Computed values

amorphous In-Ga-Zn oxide (In:Ga:Zn = 4:2:3), Ga atom (with a share of the trapped electrons; neighbours O at 1.91, 1.95, 1.95 and 2.03 Å; nearest metal Ga at 2.77 Å; 1.9 Å from the defect) at an O vacancy (charge 0; the missing O was bonded to 2 In and 2 Ga; nearest metals Ga at 1.5 Å, Ga at 1.9 Å, In at 2.4 Å, In at 2.5 Å and Zn at 3.5 Å) by LAK on r²SCAN geometries (remark: such values missed their lab check; a learned potential made the glass; it may ionize in a larger cell) -> ⁷¹Ga C_Q -9.4 MHz, η (EFG) 0.37
amorphous In-Ga mixed oxide with a molar In-to-Ga ratio of 1:5, Ga atom (with a share of the trapped electrons; neighbours O at 1.84, 1.89 and 2.03 Å; nearest metal Ga at 2.57 Å; 1.54 Å from the defect) at an O vacancy (charge 0; the missing O was bonded to 3 Ga; nearest metals Ga at 1.4 Å, Ga at 1.5 Å, Ga at 2.3 Å, Ga at 2.7 Å and Ga at 3.4 Å) by HSE06 on r²SCAN geometries (remark: such values missed their lab check; a learned potential made the glass; includes a lasting rearrangement of the glass) -> ⁷¹Ga C_Q -27.8 MHz, η (EFG) 0.86
amorphous InGaZnO₄ (a-InGaZnO₄), Ga atom (bonded to 4 O; 3.85 Å from the defect) at an O vacancy holding one H (charge +1; as H on metal; the missing O was bonded to 3 In and 1 Zn; nearest metals In at 2.1 Å, In at 2.3 Å, In at 2.4 Å, Zn at 2.4 Å and Zn at 3.0 Å) by HSE06 on r²SCAN geometries (remark: such values missed their lab check; a learned potential made the glass) -> ⁷¹Ga C_Q -12.6 MHz
amorphous In-Ga mixed oxide with a molar In-to-Ga ratio of 1:1, Ga atom (bonded to 4 O; 2.70 Å from the defect) at interstitial H (charge -1; as H on metal; nearest metals Ga at 1.7 Å, In at 2.0 Å, Ga at 2.7 Å, In at 3.3 Å and In at 3.3 Å) by LAK on r²SCAN geometries (remark: such values missed their lab check; a learned potential made the glass; usually not the lowest form at this charge; the sign means little, as η is near 1) -> ⁷¹Ga C_Q 22.3 MHz
In-Ga-Zn oxide (amorphous, 1:1:4 metal atomic ratio), Ga atom (bonded to 4 O; 3.46 Å from the defect) at interstitial H (charge -1; as H on metal; nearest metals Ga at 1.6 Å, In at 2.2 Å, Zn at 2.5 Å, In at 3.4 Å and Ga at 3.5 Å) by LAK on r²SCAN geometries (remark: such values missed their lab check; a learned potential made the glass; usually not the lowest form at this charge; includes a lasting rearrangement of the glass) -> ⁷¹Ga C_Q 12.9 MHz
amorphous In-Ga-Zn oxide (In:Ga:Zn = 1:3:2), Ga atom (bonded to 4 O; 3.47 Å from the defect) at an O vacancy (charge 0; the missing O was bonded to 3 Ga; nearest metals Ga at 1.4 Å, Ga at 1.7 Å, Ga at 2.1 Å, Ga at 3.5 Å and Ga at 3.5 Å) by HSE06 on r²SCAN geometries (remark: such values missed their lab check; a learned potential made the glass) -> ⁷¹Ga C_Q -7.8 MHz
amorphous Ga₂O₃ (a-Ga₂O₃), Ga atom (bonded to 4 O at 1.83 to 1.87 Å), quenched, defect-free, sample ID 3 by HSE06 on r²SCAN geometries (remark: such values missed their lab check; a learned potential made the glass; the sign means little, as η is near 1) -> ⁷¹Ga C_Q -12.8 MHz
In-Ga-Zn oxide (amorphous, 2:1:1 metal atomic ratio), Ga atom (bonded to 4 O; 2.87 Å from the defect) at an O vacancy holding two H (charge +2; as one H on metal and a hydroxyl; the missing O was bonded to 3 In; nearest metals In at 1.9 Å, In at 2.1 Å, In at 2.3 Å, In at 3.1 Å and Ga at 3.3 Å) by HSE06 on r²SCAN geometries (remark: such values missed their lab check; a learned potential made the glass) -> ⁷¹Ga C_Q 11.0 MHz
In-Ga-Zn oxide (amorphous, 1:1:2 metal atomic ratio), Ga atom (bonded to 4 O; 3.76 Å from the defect) at an O vacancy (charge 0; the missing O was bonded to 1 In, 1 Ga and 2 Zn; nearest metals In at 1.5 Å, Zn at 2.2 Å, Zn at 2.3 Å, Ga at 2.7 Å and Zn at 3.5 Å) by r²SCAN (remark: such values missed their lab check; a learned potential made the glass) -> ⁷¹Ga C_Q -7.5 MHz, η (EFG) 0.80
In-Ga-Zn oxide (amorphous, 3:1:1 metal atomic ratio), Ga atom (bonded to 4 O; 2.37 Å from the defect) at interstitial H (charge -1; as a hydroxyl; nearest metals Ga at 2.4 Å, Zn at 2.7 Å, Ga at 2.8 Å, Zn at 2.8 Å and Zn at 3.0 Å) by LAK on r²SCAN geometries (remark: such values missed their lab check; a learned potential made the glass; it may ionize in a larger cell; metals trap two of the electrons, and in HSE06 such forms are almost never as stable as charge +1; includes a lasting rearrangement of the glass) -> ⁷¹Ga C_Q 18.1 MHz
In-Ga-Zn oxide (amorphous, 10:1:1 metal atomic ratio), Ga atom (bonded to 5 O; 3.07 Å from the defect) at interstitial H (charge -1; as H on metal; nearest metals In at 1.8 Å, In at 1.9 Å, Ga at 3.1 Å, Ga at 3.3 Å and In at 3.3 Å) by LAK on r²SCAN geometries (remark: such values missed their lab check; a learned potential made the glass; usually not the lowest form at this charge; includes a lasting rearrangement of the glass) -> ⁷¹Ga C_Q -9.1 MHz
In-Ga-Zn oxide (amorphous, 2:3:1 metal atomic ratio), Ga atom (bonded to 5 O; 2.63 Å from the defect) at interstitial H (charge -1; as a hydroxyl; nearest metals Ga at 2.5 Å, Ga at 2.6 Å, Ga at 2.6 Å, In at 2.9 Å and In at 2.9 Å) by r²SCAN (remark: such values missed their lab check; a learned potential made the glass; it may ionize in a larger cell; metals trap two of the electrons, and in HSE06 such forms are almost never as stable as charge +1; the sign means little, as η is near 1) -> ⁷¹Ga C_Q 25.6 MHz, η (EFG) 1